- Lu2HgSe4 (Fd-3m): r2SCAN+rVV10 volume 27 Å3/atom
- Gd3Os (Pnma): DFT (r2SCAN) largest atom-resolved magnetic moment 7.17 μB, magnitude of the spin polarisation P at the Fermi energy 0.0 %